{"formula": "Zr3Au4Sn4", "sg": "P-43m", "case": "neutral Sn vacancy", "xc": "r2SCAN with the RPA's correction", "energy of a vacancy of Sn with the RPA's correction [eV]": 3.77}